Computed values

Formula & System & Theory & Remark & Bader charge of O (average) [e] \\
\hline
tetragonal (P42/nmc) Hf0.5Zr0.5O2 with Ga on 9.38% of the cation sites and V on 9.38% of the cation sites & stress-free, one quasi-random Hf13Zr13Ga3V3O64 cell & r²SCAN+rVV10 & the tetragonal cell is distorted, and is tetragonal only on average & -1.30 \\
Pca2_1 Hf$_{0.5}$Zr$_{0.5}$O$_2$:(Gd,Ge) with 6.25% Gd and 3.12% Ge on the cation sublattice and 1.56% charge-compensating V_O on the O sublattice & relaxed lattice parameters and positions (zero stress), one Zr$_{15}$Hf$_{14}$Gd$_2$GeO$_{63}$ SQS, no configurational averaging & r²SCAN+rVV10 & - & -1.36 \\